Computed values

compound; space group; system; theory; result
Hf2WPtSi4; Pm; on the lattice of Ti2WPtSi4; PBE; "mean nearest-neighbor separation 2.465 angstrom; Hf-site bond distance averaged over the first neighbor shell 2.781 angstrom"
Zr2Ta5C7; C2/m; +1.6% uniaxial strain along [001], other dimensions held; PBEsol; "mean nearest-neighbor separation 2.234 angstrom; shortest Zr–neighbor distance in the first coordination shell 2.295 angstrom; longest Zr bond length in the first coordination shell 2.314 angstrom"
Ba₂ZrSnO₆; I4/m; in the Sr₂ZrSnO₆ lattice; PBEsol; "mean nearest-neighbor separation 2.182 angstrom; mean bond length between the Ba site and its 8 nearest neighbours 2.831 angstrom"
zinc metasilicate (ZnSiO₃); Cm; [001] axis strained by +2%, remaining dimensions unchanged; PBEsol; "mean nearest-neighbor separation 1.741 angstrom; shortest Si–neighbor distance in the first coordination shell 1.613 angstrom; longest Si bond length in the first coordination shell 1.872 angstrom"